Co2ClF3 in P4_2/m, no. 84 by r²SCAN+U+rVV10 → volume 13.4 Å³ per atom
CdGeN2 in Pna2_1, no. 33 by r2SCAN → volume 13.1 Å³ per atom